{"compound": "orthorhombic strontium lead titanium oxide SrPbTi2O6", "space_group": "Amm2, orthorhombic", "system": "under biaxial strain of -3% in the (001) plane", "method": "DFT-PBEsol", "largest Pb–ligand distance in the first coordination shell [Å]": 2.442, "strain perpendicular to the (001) plane [%]": 11.73}
{"compound": "orthorhombic scandium lead tantalum oxide ScPb2TaO6", "space_group": "Amm2, orthorhombic", "system": "under biaxial strain of -2% in the (001) plane", "method": "DFT-PBE", "largest Pb–ligand distance in the first coordination shell [Å]": 2.462, "strain perpendicular to the (001) plane [%]": 1.617}
{"compound": "orthorhombic lead aluminum zirconium oxide PbAl2ZrO6", "space_group": "Imm2, orthorhombic", "system": "under biaxial strain of -3% in the (010) plane", "method": "DFT-PBEsol", "largest Pb–ligand distance in the first coordination shell [Å]": 2.492, "strain perpendicular to the (010) plane [%]": 3.391}